Computed values

With r2SCAN with semicore states, we obtain for a Ga atom (bonded to 4 O at 1.77 to 1.90 Å) in amorphous InGaZnO4 of low density (5.24 g/cm³) (defect-free, quenched sample 2) (remark: such values missed their lab check; a learned potential made the glass) a ⁷¹Ga NMR quadrupolar coupling parameter C_Q of -25.8 MHz.